- gallium(III) nitride, Re-on-Ga substitution, defect charge +2, total spin 1, approximate point group C3v: PBEsol on HSE06 geometries total spin population on the Ga atoms 0.22 electrons, total spin population on the N atoms 0.55 electrons, total spin population on the Re atoms 1.23 electrons